First-principles data

orthorhombic CaTiO3 by r²SCAN → mean polar optical phonon energy 89 meV, average phonon energy ⟨ħω⟩ 43 meV